DFT results

| Formula | Symmetry | Case | Functional | Result |
|---|---|---|---|---|
| Ti3Ni3Al2 | Pm | +1% biaxial strain in the (001) plane | DFT (LDA) | DOS within ~0.2 eV of EF 0.908 states/eV per atom |
| Pr2TiAlO6 | R-3 | +0.5% uniaxial strain along [0001] | SevenNet-l3i5 (machine-learned potential) | volume 11.7 Å³/atom |
| ruthenium | - | -1% biaxial strain in the (0001) plane | EAM (force field) | strain energy per atom 6.241 meV per atom; ⟨σ∥⟩ (tension positive) -7.768 GPa |
| Ge1 Ni6 Si1 | P4/mmm | +2% biaxial strain in the (001) plane, other dimensions held | DFT (PBEsol) | strain energy per atom 12.55 meV per atom; ⟨σ∥⟩ (tension positive) 9.025 GPa |